compound, symmetry, case, functional, result
TiS, P63/mmc, "Pt substituting for Ti, 1 in 18", r²SCAN+rVV10, substitution energy 3.4 eV
CuIn2Se3Cl, Cm, "(010) surface, 8.2 Å film", DFT-LDA, computed band gap 0.4 eV
Hf2TaSe6, -, "neutral Hf vacancy in a sheet, 27-atom cell, from the pure elements", PET-MAD-S 1.6 (machine-learned potential), formation energy 5.5 eV
In2CuAu3Sn3, P3m1, "neutral Au-on-In antisite (4-fold site), 36-atom cell", DFT (PBEsol), density of states within about 0.4 eV of the Fermi level 0.356 states/eV per atom
Ba6GaSb2, P31m, "neutral O interstitial, 27-atom cell, from the pure elements", r2SCAN meta-GGA, formation energy -5.4 eV
La5Ga2, C2/c, "(0 0 1) slab, 4.3 Å film", DFT (PBEsol), work function 2.9 eV
Sc5PdNi4, P4/mmm, "(1 1 0) slab, 8.9 Å film", r2SCAN meta-GGA, surface energy 1.4 J/m2
Ag2V3S6Te, P-62m, -, DFT (PBEsol), formation energy -0.8 eV/atom
TaW2S6, Cm, -, r²SCAN+D3(BJ), volume 18 Å³/atom
AgBO2, C2/c, "(0 0 1) slab, 3.8 Å film", HSE06 hybrid DFT, ionization potential 7.3 eV
La4GeTe3, Cmmm, "Al atom occupying a Ge lattice site, 1 in 4", rMS-RPBEl, density of states within about 0.4 eV of the Fermi level 0.470 states/eV per atom
Hf2IrPd, Cmcm, "(001) surface, 8.6 Å film", N12, work function 3.8 eV